DFT results

When tetragonal Ga2GeS [I-42d, #122] (600 K) is calculated with r²SCAN, the 50% thermal conductivity accumulation frequency is 47 cm⁻¹ and the 90% thermal conductivity accumulation frequency is 116 cm⁻¹.
We ran r²SCAN on KTe3O6F [R-3] (at 300 K) and found that its 50% thermal conductivity accumulation frequency is 37 cm⁻¹ and its 90% thermal conductivity accumulation frequency is 200 cm⁻¹.
We ran r²SCAN on rhombohedral AlY3O6 [R-3, #148] (300 K) and found that its 50% thermal conductivity accumulation frequency is 72 cm⁻¹ and its 90% thermal conductivity accumulation frequency is 174 cm⁻¹.
We ran r2SCAN+U on BaV2(P2O7)2 [P-1] (at 600 K) and found that its 50% thermal conductivity accumulation frequency is 77 cm⁻¹ and its 90% thermal conductivity accumulation frequency is 349 cm⁻¹.
When Y2MnO4(AsO4) [I-4m2] (at 600 K) is calculated with r2SCAN+U, the 50% thermal conductivity accumulation frequency is 76 cm⁻¹ and the 90% thermal conductivity accumulation frequency is 199 cm⁻¹.
We ran r²SCAN on HgAl2S4 [Fd-3m] (at 300 K) and found that its 50% thermal conductivity accumulation frequency is 53 cm⁻¹ and its 90% thermal conductivity accumulation frequency is 226 cm⁻¹.
We ran r²SCAN on hexagonal FeGe [P6/mmm] (at 300 K) and found that its 50% thermal conductivity accumulation frequency is 94 cm⁻¹ and its 90% thermal conductivity accumulation frequency is 219 cm⁻¹.
We ran r²SCAN on kyanite (Al2SiO5) [P-1, #2] (600 K) and found that its 50% thermal conductivity accumulation frequency is 121 cm⁻¹ and its 90% thermal conductivity accumulation frequency is 271 cm⁻¹.